Calculated properties

- WSbBi [#31]: PET-OMAD-S (machine-learned potential) (remark: doubtful: it relaxed to a cell whose proportions differ from the given one's by over 8%) G_Hill 48.78 GPa, polycrystalline Young's modulus (Hill) 126.5 GPa
- MoWN2 [#25]: GGA-PBEsol near-Fermi-level density of states (DOS, window half-width ≈ 0.2 eV) 0.513 states/eV per atom
- zirconium titanate [#119], +0.8% biaxial strain in the (001) plane: rigid-ion Morse (force field) ΔE vs. the undeformed cell 2.116 meV/atom, average in-plane normal stress (+ tensile, − compressive) 3.219 GPa
- TaAlCSi [#160], on the lattice of HfTaCSi: SCAN near-Fermi-level density of states (DOS, window half-width ≈ 0.2 eV) 0.316 states/eV per atom, mean Fermi velocity ⟨vF⟩ 5.961 10⁵ m/s
- Cr2La2GeO9 [#12]: PBE+U formation energy from the elements -2.76 eV/atom
- SnS2, sheet, +4.5% biaxial strain in its plane: r²SCAN lowest optical-branch frequency at the BZ center (negative for an imaginary mode) 183.6 1/cm
- GaSc2N3 [#139]: PET-OMat-S (machine-learned potential) elastic constant C44 145.1 GPa, ν (Hill average) 0.220, polycrystalline longitudinal sound velocity 8.472 km/s, polycrystalline transverse sound velocity 5.076 km/s, Debye temperature from elastic constants 750.2 K
- V8CN [#123], at 9 GPa: GGA-PBE lattice parameter a 3.902 Å, length of lattice vector c 7.790 Å, crystal density 6.071 g/cc, average nearest-neighbour interatomic distance 2.106 Å, smallest first-neighbour distance of carbon 1.951 Å, d_max from C to its first coordination shell 1.963 Å
- PZT 50/50 [#123]: MACE-MPA-0 (machine-learned potential) (remark: without LO-TO splitting) highest-frequency Γ mode without LO–TO splitting 717 1/cm
- indium phosphide, +0.5% biaxial strain in the (001) plane: GFN1-xTB (tight binding) ΔE vs. the undeformed cell 0.317 meV/atom, average in-plane normal stress (+ tensile, − compressive) 0.382 GPa
- AuC12, sheet: LDA work function Φ 4.90 eV
- Ge6Sn2Se7Te [#6], +1.5% biaxial strain in the (001) plane: GGA-PBEsol atomic volume 23.8 A^3/atom